{"compound": "reaction Al(C2H5)2(acac)* → Al(C2H5)(acac)* + C2H5* on Al-terminated RuAl(100)", "system": "acac: acetylacetonate", "method": "rev-vdW-DF2", "remark": "this method missed its lab check", "ETS − EIS, with the adsorbed reactant as initial state [eV]": 0.53, "transition-state energy relative to the gas-phase reactant [eV]": -2.19}